Calculated properties

(0001)-oriented hcp aluminum surface, thickness t = 4.7 Å
functional: EAM (force field)
surface energy: 0.84 J/m²
observed: Al (fcc, Fm-3m): mean surface energy = 1.1 J/m²